We ran MACE-MPA-0 (machine-learned potential) on Co4Ga3Pb (#166) and found that its Hill-averaged shear modulus GH is 36.81 GPa, its Hill-averaged Young's modulus is 99.42 GPa, its single-crystal elastic constant C11 is 230.5 GPa, its single-crystal elastic constant C12 is 99.52 GPa, its single-crystal elastic constant C13 is 88.43 GPa and its single-crystal elastic constant C33 is 99.11 GPa.
When Ti6IrBi (Pm-3) is calculated with HISS, the Hill-averaged shear modulus GH is 62.30 GPa, the Hill-averaged Young's modulus is 165.6 GPa, the single-crystal elastic constant C11 is 286.2 GPa, the single-crystal elastic constant C12 is 98.48 GPa, the single-crystal elastic constant C44 is 47.07 GPa and the VRH Poisson's ratio is 0.329.
When Cr5Si (#164) is calculated with MACE-MPA-0 (machine-learned potential), the Hill-averaged shear modulus GH is 90.95 GPa, the Hill-averaged Young's modulus is 238.3 GPa, the single-crystal elastic constant C11 is 321.6 GPa, the single-crystal elastic constant C12 is 150.0 GPa, the single-crystal elastic constant C13 is 148.0 GPa and the single-crystal elastic constant C33 is 347.5 GPa.
When MgLaNi2Sb2 (#164) is calculated with PET-OMat-S (machine-learned potential), the Hill-averaged shear modulus GH is 39.15 GPa, the Hill-averaged Young's modulus is 101.9 GPa, the single-crystal elastic constant C11 is 163.3 GPa, the single-crystal elastic constant C12 is 66.95 GPa, the single-crystal elastic constant C13 is 50.58 GPa and the single-crystal elastic constant C33 is 119.4 GPa.
We ran SevenNet-0 (machine-learned potential) on MoPt5Cu4 (P4/mmm) and found that its Hill-averaged shear modulus GH is 54.73 GPa, its Hill-averaged Young's modulus is 151.2 GPa, its single-crystal elastic constant C11 is 307.8 GPa, its single-crystal elastic constant C12 is 187.0 GPa, its single-crystal elastic constant C13 is 173.1 GPa and its single-crystal elastic constant C33 is 245.8 GPa.
We ran r2SCAN+D3(BJ) on LuOI (P4/nmm) and found that its Hill-averaged shear modulus GH is 25.49 GPa, its Hill-averaged Young's modulus is 62.50 GPa, its single-crystal elastic constant C11 is 148.8 GPa, its single-crystal elastic constant C12 is 31.21 GPa and its single-crystal elastic constant C13 is 10.80 GPa.
We ran GGA-PBEsol on MgZn2S3 (#164) and found that its Hill-averaged shear modulus GH is 51.15 GPa, its Hill-averaged Young's modulus is 129.5 GPa, its single-crystal elastic constant C11 is 163.2 GPa, its single-crystal elastic constant C12 is 58.97 GPa and its single-crystal elastic constant C13 is 53.84 GPa.
When Mn5SeTe4 (#119) is calculated with MACE-MPA-0 (machine-learned potential) (remark: not the ground state), the Hill-averaged shear modulus GH is 12.78 GPa, the Hill-averaged Young's modulus is 34.53 GPa, the single-crystal elastic constant C11 is 58.46 GPa, the single-crystal elastic constant C12 is 22.24 GPa, the single-crystal elastic constant C13 is 32.98 GPa and the single-crystal elastic constant C33 is 54.24 GPa.
When MgSnF6 (#149) is calculated with PET-MAD-S 1.6 (machine-learned potential), the Hill-averaged shear modulus GH is 39.24 GPa, the Hill-averaged Young's modulus is 94.87 GPa, the single-crystal elastic constant C11 is 87.61 GPa, the single-crystal elastic constant C12 is 26.71 GPa, the single-crystal elastic constant C13 is 37.19 GPa and the single-crystal elastic constant C33 is 120.2 GPa.
We ran Stillinger-Weber (force field) on Hg5ZnSe5Te (#25) and found that its Hill-averaged shear modulus GH is 19.34 GPa, its Hill-averaged Young's modulus is 51.66 GPa, its VRH Poisson's ratio is 0.336, its longitudinal sound velocity vl (polycrystalline) is 3.161 km/s, its vt (polycrystal) is 1.571 km/s and its Debye temperature from elastic constants is 172.7 K.
When Pb5MgSe3S3 (#123) is calculated with PET-MAD-S 1.6 (machine-learned potential), the Hill-averaged shear modulus GH is 21.10 GPa, the Hill-averaged Young's modulus is 55.36 GPa, the single-crystal elastic constant C11 is 86.44 GPa, the single-crystal elastic constant C12 is 52.16 GPa, the single-crystal elastic constant C13 is 16.12 GPa and the single-crystal elastic constant C33 is 101.4 GPa.
We ran SevenNet-0 (machine-learned potential) on BaZn2O3 (#71) and found that its Hill-averaged shear modulus GH is 43.14 GPa, its Hill-averaged Young's modulus is 114.4 GPa, its VRH Poisson's ratio is 0.326, its longitudinal sound velocity vl (polycrystalline) is 5.141 km/s, its vt (polycrystal) is 2.614 km/s and its Debye temperature from elastic constants is 363.1 K.
We ran PET-OMAD-S+D3(BJ) (machine-learned potential) on GaAl5P4N2 (Cm) and found that its Hill-averaged shear modulus GH is 51.90 GPa, its Hill-averaged Young's modulus is 133.9 GPa, its VRH Poisson's ratio is 0.290, its empirical-model Hv is 7.836 GPa, its longitudinal sound velocity vl (polycrystalline) is 7.590 km/s and its vt (polycrystal) is 4.125 km/s.
We ran MACE-MPA-0 (machine-learned potential) on Mg2SnS4 (P-3m1) and found that its Hill-averaged shear modulus GH is 22.44 GPa, its Hill-averaged Young's modulus is 58.28 GPa, its single-crystal elastic constant C11 is 69.46 GPa, its single-crystal elastic constant C12 is 33.30 GPa, its single-crystal elastic constant C13 is 28.67 GPa and its single-crystal elastic constant C33 is 123.7 GPa.
We ran PBEsol+D3(BJ)-ATM on SrGeH6 (#225) and found that its Hill-averaged shear modulus GH is 11.09 GPa, its Hill-averaged Young's modulus is 29.47 GPa, its single-crystal elastic constant C11 is 75.11 GPa, its single-crystal elastic constant C12 is 5.57 GPa and its single-crystal elastic constant C44 is 3.84 GPa.
When TiGeO4 (#141) (lattice fixed to that of ZrGeO4) is calculated with PET-OMat-S+D3(BJ) (machine-learned potential), the Hill-averaged shear modulus GH is 31.82 GPa, the Hill-averaged Young's modulus is 86.95 GPa, the single-crystal elastic constant C11 is 161.2 GPa, the single-crystal elastic constant C12 is 28.17 GPa, the single-crystal elastic constant C13 is 104.7 GPa and the single-crystal elastic constant C33 is 304.3 GPa.
When YMn2B2 (I4/mmm) is calculated with MACE-MPA-0 (machine-learned potential), the Hill-averaged shear modulus GH is 78.63 GPa, the Hill-averaged Young's modulus is 186.4 GPa, the single-crystal elastic constant C11 is 212.4 GPa, the single-crystal elastic constant C12 is 86.35 GPa, the single-crystal elastic constant C13 is 46.57 GPa and the single-crystal elastic constant C33 is 138.7 GPa.
When Y3Co2In4 (#174) is calculated with PET-OMat-S (machine-learned potential), the Hill-averaged shear modulus GH is 36.26 GPa, the Hill-averaged Young's modulus is 93.16 GPa, the single-crystal elastic constant C11 is 114.2 GPa, the single-crystal elastic constant C12 is 45.19 GPa, the single-crystal elastic constant C13 is 59.32 GPa and the single-crystal elastic constant C33 is 93.53 GPa.
When PtAgCu2Al6 (#156) is calculated with PET-OMat-S (machine-learned potential), the Hill-averaged shear modulus GH is 45.35 GPa, the Hill-averaged Young's modulus is 119.3 GPa, the single-crystal elastic constant C11 is 171.5 GPa, the single-crystal elastic constant C12 is 86.39 GPa, the single-crystal elastic constant C13 is 58.23 GPa and the single-crystal elastic constant C33 is 221.7 GPa.
When PtPdNi3 (#44) is calculated with EAM (force field), the Hill-averaged shear modulus GH is 53.73 GPa, the Hill-averaged Young's modulus is 147.2 GPa, the VRH Poisson's ratio is 0.369, the longitudinal sound velocity vl (polycrystalline) is 4.512 km/s, the vt (polycrystal) is 2.053 km/s and the Debye temperature from elastic constants is 297.3 K.
We ran MACE-MPA-0 (machine-learned potential) on Ti6Ga2N (#225) (remark: doubtful: the cell is unstable against strain in DFT) and found that its Hill-averaged shear modulus GH is 52.16 GPa, its Hill-averaged Young's modulus is 138.8 GPa, its single-crystal elastic constant C11 is 163.4 GPa, its single-crystal elastic constant C12 is 123.6 GPa, its single-crystal elastic constant C44 is 97.17 GPa and its VRH Poisson's ratio is 0.331.
We ran SevenNet-0 (machine-learned potential) on Ta7Co (#200) and found that its Hill-averaged shear modulus GH is 45.97 GPa, its Hill-averaged Young's modulus is 128.3 GPa, its single-crystal elastic constant C11 is 282.6 GPa, its single-crystal elastic constant C12 is 166.9 GPa, its single-crystal elastic constant C44 is 39.41 GPa and its VRH Poisson's ratio is 0.396.
We ran GGA-PBEsol on Zn2In2N2SO (#6) and found that its Hill-averaged shear modulus GH is 37.02 GPa, its Hill-averaged Young's modulus is 99.77 GPa, its VRH Poisson's ratio is 0.347, its longitudinal sound velocity vl (polycrystalline) is 5.217 km/s, its vt (polycrystal) is 2.522 km/s and its Debye temperature from elastic constants is 338.0 K.
When BaLiBiTe3 (#11) is calculated with PET-MAD-S 1.6 (machine-learned potential), the Hill-averaged shear modulus GH is 14.99 GPa, the Hill-averaged Young's modulus is 38.27 GPa, the VRH Poisson's ratio is 0.276, the longitudinal sound velocity vl (polycrystalline) is 2.896 km/s, the vt (polycrystal) is 1.610 km/s and the Debye temperature from elastic constants is 162.9 K.
We ran MACE-MPA-0 (machine-learned potential) on VNi6Ge6 (#191) (lattice fixed to that of HfNi6Ge6) and found that its Hill-averaged shear modulus GH is 49.26 GPa, its Hill-averaged Young's modulus is 129.7 GPa, its single-crystal elastic constant C11 is 171.9 GPa, its single-crystal elastic constant C12 is 78.91 GPa, its single-crystal elastic constant C13 is 78.89 GPa and its single-crystal elastic constant C33 is 263.1 GPa.
We ran GGA-PBEsol on IrSbTe (#31) and found that its Hill-averaged shear modulus GH is 72.39 GPa, its Hill-averaged Young's modulus is 183.5 GPa, its VRH Poisson's ratio is 0.267, its longitudinal sound velocity vl (polycrystalline) is 4.611 km/s, its vt (polycrystal) is 2.599 km/s and its Debye temperature from elastic constants is 303.5 K.
When Cd2Mg4Se3Te3 (P3m1) is calculated with PET-OMat-S (machine-learned potential), the Hill-averaged shear modulus GH is 13.86 GPa, the Hill-averaged Young's modulus is 37.14 GPa, the single-crystal elastic constant C11 is 60.31 GPa, the single-crystal elastic constant C12 is 29.10 GPa, the single-crystal elastic constant C13 is 25.78 GPa and the single-crystal elastic constant C33 is 66.15 GPa.
When MoPd5 (Cmmm) is calculated with MACE-MPA-0 (machine-learned potential), the Hill-averaged shear modulus GH is 78.26 GPa, the Hill-averaged Young's modulus is 205.7 GPa, the VRH Poisson's ratio is 0.314, the longitudinal sound velocity vl (polycrystalline) is 5.044 km/s, the vt (polycrystal) is 2.627 km/s and the Debye temperature from elastic constants is 352.3 K.
We ran r²SCAN on RbPbBi (#186) (lattice fixed to that of RbSnBi) and found that its Hill-averaged shear modulus GH is 11.52 GPa, its Hill-averaged Young's modulus is 29.53 GPa, its single-crystal elastic constant C11 is 40.37 GPa, its single-crystal elastic constant C12 is 18.79 GPa and its single-crystal elastic constant C13 is 14.29 GPa.
When Ir2B3 (#194) is calculated with MACE-MPA-0 (machine-learned potential) (remark: doubtful: it relaxed to a cell whose proportions differ from the given one's by over 8%), the Hill-averaged shear modulus GH is 82.42 GPa, the Hill-averaged Young's modulus is 226.4 GPa, the single-crystal elastic constant C11 is 303.5 GPa, the single-crystal elastic constant C12 is 231.8 GPa, the single-crystal elastic constant C13 is 265.9 GPa and the single-crystal elastic constant C33 is 817.8 GPa.
We ran PET-OMat-S (machine-learned potential) on LiNbPtZn (#216) and found that its Hill-averaged shear modulus GH is 64.13 GPa, its Hill-averaged Young's modulus is 167.4 GPa, its single-crystal elastic constant C11 is 183.0 GPa, its single-crystal elastic constant C12 is 123.4 GPa, its single-crystal elastic constant C44 is 106.4 GPa and its VRH Poisson's ratio is 0.305.
When LiZrPdAl (#215) is calculated with PET-OMat-S (machine-learned potential), the Hill-averaged shear modulus GH is 46.45 GPa, the Hill-averaged Young's modulus is 119.6 GPa, the frequency of the highest optical mode at Γ in the computed cell is 454.4 cm-1, the ΔE relative to the F-43m configuration is 130.4 meV atom⁻¹, the VRH Poisson's ratio is 0.287 and the longitudinal sound velocity vl (polycrystalline) is 5.130 km/s.